| Compound | Symmetry | Case | Theory | Remark | Result |
|---|---|---|---|---|---|
| AgMn2InTe4 | I-42m | +1.5% biaxial strain in the (001) plane, other dimensions held | mBJ | - | net magnetization 0.00 μB per atom |
| FeIrRh3 | Cm | - | HSE06 | not the ground state | calculated electronic band gap 0.00 eV |
| AlHfPd₂ | No. 123 | - | PBEsol | - | formation energy per atom -0.78 eV/atom |
| SrZrCu₂ | No. 123 | - | r2SCAN | - | V/N 21.2 A^3/atom |
| rock-salt MgSe | Fm-3m | -0.75% uniaxial strain along [111] | PBEsol+D3 | - | V/N 20.2 A^3/atom |
| Mg₂PbS₃ | No. 164 | - | PET-OMat-S (machine-learned potential) | - | elastic modulus C44 44.06 GPa; VRH Poisson's ratio 0.244; longitudinal acoustic velocity (polycrystalline average) 5.030 km s⁻¹; transverse elastic wave velocity in the polycrystal 2.925 km s⁻¹; Debye temperature (elastic) 351.4 K |
| SnPbGe₃Si₃ | No. 6 | - | PBEsol | - | min. Ge–1NN distance 2.426 Å; longest Ge–X distance (X = first-shell neighbor) 2.658 Å |
| InGa₂AlP₄ | No. 115 | ε_biax = -0.5% in the (001) plane | r2SCAN | - | V/N 21.5 A^3/atom |
| Li2BaMg2Ga2 | R-3m | on the lattice of Li2BaMg2Si2 | PBEsol | - | electrical resistivity at 300 K 54.4 micro-ohm cm |
| Ta₃CN₂ | No. 38 | - | optB86b-vdW | - | V/N 11.7 A^3/atom |
| Ta₂TiFe₃Co₃Si₃ | No. 44 | - | PET-OMat-S (machine-learned potential) | - | formation energy per atom -0.50 eV/atom |
| LiBC₄As₄ | No. 215 | - | r2SCAN+D3(BJ)-ATM | - | lowest optical-branch frequency at the BZ center (negative for an imaginary mode) -25.41 cm^-1; average high-frequency dielectric constant 3.322; mean long-wavelength refractive index 1.823; refractive index difference ne − no 0.000 |